Simulation summary

G0W0@r2SCAN gives orthorhombic Mg₃V₂O₈ in Cmce a calculated lowest direct energy gap at the G0W0 level including spin–orbit interaction of 5.88 eV and a calculated energy difference between the lowest direct and fundamental quasiparticle gaps (G₀W₀ including spin–orbit coupling) of 0.00 eV.
DFT-r2SCAN gives orthorhombic Mg₅RhPd₅Pb in Cmmm an atomic volume of 16.2 Å^3/atom.
r2SCAN+U gives tetragonal Cu₂ZrO₄ (114) in I4₁/a an E_surf of 1.74 J m⁻².
DFT-r2SCAN predicts that Y2CoSi in P63/mmc has a crystallographic density Dx of 4.61 g/cm^3, a decomposition energy (negative if stable) of 100 meV per atom, an atomisation energy per atom of 4.88 eV atom⁻¹ and an electronic DOS g(EF) of 0.78 per eV per atom.
r2SCAN+rVV10 gives cubic ordered Na₀.₂₅Li₀.₇₅MgSb in P4̄3m an atomic volume of 25.0 Å^3/atom.
DFT-r2SCAN predicts that rock-salt TiN (100) in Fm3̄m has an electron work function of 2.75 eV. As measured, TiN (Fm-3m) has a work function of 3.75 eV.
r2SCAN+U+rVV10 gives orthorhombic Cu(NO₃)₂ in Pmc2₁ a crystallographic density Dx of 2.59 g/cm^3.
DFT-r2SCAN gives Mg4Ag11Be in I4/mmm a formation energy per atom of -0.07 eV atom⁻¹.